scalar-relativistic Hartree-Fock gives the N + Xe system (two neutral atoms in free space) (unrestricted formalism, lowest electronic state obtained) (remark: unlike r2SCAN's) a net number of unpaired spins (2 Å apart) of 3.
scalar-relativistic r2SCAN predicts that an isolated pair of neutral K and Te atoms (lowest electronic state found, spin-unrestricted) has a net number of unpaired spins (0.7 Å apart) of 3, a net number of unpaired spins (0.8 Å apart) of 3, a net number of unpaired spins (0.9 Å apart) of 1, a net number of unpaired spins (1 Å apart) of 1, a net number of unpaired spins (1.1 Å apart) of 1 and a net number of unpaired spins (1.2 Å apart) of 1.
scalar-relativistic ωB97M-V gives the Pd + Au system (two neutral atoms in free space) (unrestricted formalism, lowest electronic state obtained) (remark: unlike r2SCAN's) a net number of unpaired spins (0.45 Å apart) of 3.
scalar-relativistic r2SCAN gives the Mn + Rh system (two neutral atoms in free space) (unrestricted formalism, lowest electronic state obtained) (remark: spin-contaminated, so the true ground state's may differ) a net number of unpaired spins (1.8 Å apart) of 4 and a net number of unpaired spins (2 Å apart) of 4.
scalar-relativistic r2SCAN predicts that the Mg + Xe system (two neutral atoms in free space) (unrestricted formalism, lowest electronic state obtained) (remark: spin-contaminated, so the true ground state's may differ) has a net number of unpaired spins (0.5 Å apart) of 2.
scalar-relativistic Hartree-Fock gives the Kr + Tc system (two neutral atoms in free space) (unrestricted formalism, lowest electronic state obtained) (remark: unlike r2SCAN's) a net number of unpaired spins (1 Å apart) of 1, a net number of unpaired spins (1.2 Å apart) of 3, a net number of unpaired spins (1.8 Å apart) of 5 and a net number of unpaired spins (2 Å apart) of 5.
scalar-relativistic LDA gives the Pd + Re system (two neutral atoms in free space) (unrestricted formalism, lowest electronic state obtained) (remark: unlike r2SCAN's) a net number of unpaired spins (0.7 Å apart) of 3 and a net number of unpaired spins (1.6 Å apart) of 1.
scalar-relativistic r2SCAN gives the Co + Rb system (two neutral atoms in free space) (unrestricted formalism, lowest electronic state obtained) (remark: spin-contaminated, so the true ground state's may differ) a net number of unpaired spins (0.6 Å apart) of 0.00.
scalar-relativistic r2SCAN predicts that the Kr + Os system (two neutral atoms in free space) (unrestricted formalism, lowest electronic state obtained) has a net number of unpaired spins (1.4 Å apart) of 2, a net number of unpaired spins (1.5 Å apart) of 2, a net number of unpaired spins (1.6 Å apart) of 2, a net number of unpaired spins (1.8 Å apart) of 2, a net number of unpaired spins (2 Å apart) of 2 and a net number of unpaired spins (2.2 Å apart) of 4.
scalar-relativistic r2SCAN predicts that the Be + Hf system (two neutral atoms in free space) (unrestricted formalism, lowest electronic state obtained) has a net number of unpaired spins (0.45 Å apart) of 0.00, a net number of unpaired spins (0.5 Å apart) of 0.00, a net number of unpaired spins (0.6 Å apart) of 0.00, a net number of unpaired spins (0.7 Å apart) of 0.00, a net number of unpaired spins (0.8 Å apart) of 0.00 and a net number of unpaired spins (0.9 Å apart) of 0.00.
scalar-relativistic PBE0 predicts that an isolated pair of neutral As and La atoms (lowest electronic state found, spin-unrestricted) (remark: unlike r2SCAN's) has a net number of unpaired spins (1.5 Å apart) of 0.00.
scalar-relativistic r2SCAN gives the Mn + Pd system (two neutral atoms in free space) (unrestricted formalism, lowest electronic state obtained) a net number of unpaired spins (1.3 Å apart) of 1, a net number of unpaired spins (1.4 Å apart) of 5, a net number of unpaired spins (1.5 Å apart) of 5, a net number of unpaired spins (1.6 Å apart) of 5, a net number of unpaired spins (1.8 Å apart) of 5 and a net number of unpaired spins (2 Å apart) of 5.